bcc elemental iron, (110) surface, slab thickness = 7.9 Å by r2SCAN → D(E) averaged from about 0.2 eV below to about 0.2 eV above EF 1.016 states/eV per atom, spin polarisation near the Fermi level -73.22 %, largest local spin magnetic moment μ_spin 2.942 Bohr magnetons, mL (most magnetic element) 0.040 Bohr magnetons
PtZr2Si2 [P4/mbm] by v2-sregTM → D(E) averaged from about 0.2 eV below to about 0.2 eV above EF 0.468 states/eV per atom